Simulation summary

compound	space group	system	theory	remark	isotropic ²⁷Al hyperfine coupling a [MHz]	axial ²⁷Al hyperfine coupling b (A∥ = a + 2b) [MHz]
α-Al$_2$O$_3$	R$\bar{3}$c	Cl on the O site neighboring Y on the Al site (ClO–YAl), charge +2, spin 1/2, about C1 symmetry, nucleus: Al with 6 O at 1.84 to 1.96 Å, 1.93 Å from the atom with the most spin	HSE06	the isotropic part lacks core polarization	-16.0	1.64
wurtzite AlN	-	Sc on the Al site neighboring a N vacancy defect (ScAl–VN), charge -2, spin 1/2, about C1 symmetry, nucleus: Al with 3 N at 1.95 to 1.98 Å, 2.77 Å from the atom with the most spin	r2SCAN on HSE06 geometries	the isotropic part lacks core polarization	335	19.0